Task: estimate the ωB97M-V/SMD//B3LYP-D4 result for the second transition state in the aqueous cleavage of the Zr-O bond of Zr(OH)3-OSi(OH)3 (a cluster model of a silicate of Zr) by HF2⁻ (3 further explicit waters, etchant at 1 mol/L, a path on which the metal first binds the new group; at this point: Zr-F forms).
Answer: Wiberg index for the partially formed Zr-F bond 0.10